Computed values

We ran DFT-PBEsol on AuAg2Te2 in C2/m (+2.4% biaxial strain in the (010) plane) (remark: doubtful) and found that its maximum first-shell Au–neighbour separation r$_{max}$ is 2.925 Å. We ran DFT (r2SCAN) on Au$_2$Ag$_5$ in C2/m, monoclinic (+2% biaxial strain in the (100) plane) and found that its maximum first-shell Au–neighbour separation r$_{max}$ is 3.009 Å and its perpendicular strain ε$_⊥$ along the (100) normal is -2.477 %. We ran DFT-PBEsol on Fe2PtAu3Ir2 in Pmmm (-1.6% biaxial strain in the (010) plane) and found that its maximum first-shell Au–neighbour separation r$_{max}$ is 2.787 Å and its perpendicular strain ε$_⊥$ along the (010) normal is 2.063 %. When BiAg$_6$Au$_2$ in Immm, orthorhombic is calculated with DFT (r2SCAN), the maximum first-shell Au–neighbour separation r$_{max}$ is 3.093 Å. When SmAuGe in Cmc21 (-3% biaxial strain in the (0001) plane) is calculated with DFT-PBEsol, the maximum first-shell Au–neighbour separation r$_{max}$ is 2.505 Å and the perpendicular strain ε$_⊥$ along the (0001) normal is 5.587 %. We ran DFT (r2SCAN) on Au$_5$Ag$_5$Pt$_2$ in Pmmm, orthorhombic (-1% uniaxial strain along [010]) and found that its maximum first-shell Au–neighbour separation r$_{max}$ is 2.919 Å and its mean transverse strain ε$_{trans}$ is 0.415 %. When AuAgBr5 in C2/m (-1.6% biaxial strain in the (100) plane) is calculated with r2SCAN+D3(BJ), the maximum first-shell Au–neighbour separation r$_{max}$ is 2.450 Å and the perpendicular strain ε$_⊥$ along the (100) normal is 1.293 %. When Sn$_2$AuSr in Cmcm, orthorhombic (-1% uniaxial strain along [100]) is calculated with DFT (r2SCAN), the maximum first-shell Au–neighbour separation r$_{max}$ is 2.834 Å and the mean transverse strain ε$_{trans}$ is 0.266 %.